Calculated properties

Formula & Case & Theory & Result \\
\hline
the first intermediate in the aqueous oxidation of the Si-Si bond of Si(OH)3-SiH2PH2 (a cluster model of phosphorus-doped silicon) by H2O2 & 3 further explicit waters, etchant at 1 mol/L, multistep oxidation; at this point: adduct & ωB97M-V/SMD//B3LYP-D4 & Si-Si Wiberg bond order (bond to the leaving group) 0.82; partial charge on the central Si from IAO population analysis 1.52 e; partial charge on the leaving silicon from intrinsic atomic orbital analysis 0.27 e \\
first reaction intermediate for OH⁻(aq) cleaving the Si-Si bond of Si(SiH$_{3}$)(OH)$_{2}$-SiH$_{3}$ (a silicon cluster model) & no further explicit waters, etchant at 1 mol/L, associative path; at this point: adduct & ωB97M-V/SMD//B3LYP-D4 & Si-Si Wiberg bond order (bond to the leaving group) 0.84; partial charge on the central Si from IAO population analysis 1.27 e; partial charge on the leaving silicon from intrinsic atomic orbital analysis 0.23 e \\
TS-1 of Si-Si bond breaking by the HF$_{2}$⁻ anion in the silicon model cluster Si(SiH$_{3}$)(OH)$_{2}$-SiH$_{3}$ in aqueous solution & 6 further explicit waters, etchant at 1 mol/L, associative path; at this point: Si-F forms & ωB97M-V/SMD//B3LYP-D4 & Si-Si Wiberg bond order (bond to the leaving group) 0.86; partial charge on the central Si from IAO population analysis 1.13 e; partial charge on the leaving silicon from intrinsic atomic orbital analysis 0.24 e; Wiberg bond order (WBO) of the forming silicon–fluorine bond 0.23 \\
first intermediate in the aqueous cleavage of the Si-Si bond of SiH2(NH2)-SiH3 (a cluster model of silicon-rich nitride) by F⁻ & 3 further explicit waters, etchant at 1 mol/L, associative path; at this point: adduct & ωB97M-V/SMD//B3LYP-D4 & Si-Si Wiberg bond order (bond to the leaving group) 0.95; partial charge on the central Si from IAO population analysis 0.86 e; partial charge on the leaving silicon from intrinsic atomic orbital analysis 0.30 e; Wiberg index of the Si–F bond just formed 0.26 \\
intermediate in the aqueous oxidation of the Si-Si bond of Si(OH)3-SiH2F (a cluster model of silicon) by peracetic acid & 3 further explicit waters, etchant at 1 mol/L, multistep oxidation; at this point: with the bond whole & ωB97M-V/SMD//B3LYP-D4 & Si-Si Wiberg bond order (bond to the leaving group) 0.86; partial charge on the central Si from IAO population analysis 1.50 e; partial charge on the leaving silicon from intrinsic atomic orbital analysis 0.80 e \\
the third transition state in the aqueous cleavage of the Si-Si bond of SiH3-SiH3 (a cluster model of silicon) by HF2⁻ & 4 further explicit waters, etchant at 1 mol/L, associative path; at this point: 2 H transfers & ωB97M-V/SMD//B3LYP-D4 & Si-Si Wiberg bond order (bond to the leaving group) 0.05; partial charge on the central Si from IAO population analysis 1.05 e; partial charge on the leaving silicon from intrinsic atomic orbital analysis -0.08 e \\
second transition state in the aqueous oxidation of the Si-Si bond of SiH-Si under the dimer of a nine-atom cage cut from Si(100) and capped with H (a cluster model of silicon) by peracetic acid & 3 further explicit waters, etchant at 1 mol/L, multistep oxidation; at this point: Si-O forms, Si-Si breaks and O-O breaks & ωB97M-V/SMD//B3LYP-D4 & Si-Si Wiberg bond order (bond to the leaving group) 0.76; partial charge on the central Si from IAO population analysis 0.01 e; partial charge on the leaving silicon from intrinsic atomic orbital analysis 0.57 e; Wiberg bond order (WBO) of the forming silicon–oxygen bond 0.14 \\
first transition state in the aqueous oxidation of the Si-Si bond of SiHF-Si on an edge of a ten-atom cage cut from silicon and capped with H, as on a (100) face (a cluster model of silicon) by H2O2 with HF & 3 further explicit waters, etchant at 1 mol/L, its parts already together, multistep oxidation; at this point: Si-O forms and H transfer & ωB97M-V/SMD//B3LYP-D4 & Si-Si Wiberg bond order (bond to the leaving group) 0.93; partial charge on the central Si from IAO population analysis 0.78 e; partial charge on the leaving silicon from intrinsic atomic orbital analysis -0.01 e; Wiberg bond order (WBO) of the forming silicon–oxygen bond 0.29 \\
first intermediate in the aqueous cleavage of the Si-Si bond of SiH-Si at a corner of a ten-atom cage cut from silicon and capped with H, as on a (111) face (a cluster model of silicon) by OH⁻ with N(CH3)4⁺ & 3 further explicit waters, etchant at 1 mol/L, its parts already together, associative path; at this point: adduct & ωB97M-V/SMD//B3LYP-D4 & Si-Si Wiberg bond order (bond to the leaving group) 0.97; partial charge on the central Si from IAO population analysis 0.52 e; partial charge on the leaving silicon from intrinsic atomic orbital analysis 0.20 e; Wiberg index of the Si–O bond just formed 0.49 \\
first intermediate in the aqueous cleavage of the Si-Si bond of SiF2-Si on an edge of a ten-atom cage cut from silicon and capped with H, as on a (100) face (a cluster model of silicon) by water (helped by NH3) & 3 further explicit waters, etchant at 1 mol/L, associative path; at this point: adduct & ωB97M-V/SMD//B3LYP-D4 & Si-Si Wiberg bond order (bond to the leaving group) 0.91; partial charge on the central Si from IAO population analysis 1.18 e; partial charge on the leaving silicon from intrinsic atomic orbital analysis -0.02 e; Wiberg index of the Si–O bond just formed 0.44 \\
first intermediate in the aqueous cleavage of the Si-Si bond of SiH(NH2)2-SiH3 (a cluster model of silicon-rich nitride) by HF & 3 further explicit waters, etchant at 1 mol/L, associative path; at this point: adduct & ωB97M-V/SMD//B3LYP-D4 & Si-Si Wiberg bond order (bond to the leaving group) 0.93; partial charge on the central Si from IAO population analysis 1.17 e; partial charge on the leaving silicon from intrinsic atomic orbital analysis 0.30 e; Wiberg index of the Si–F bond just formed 0.44 \\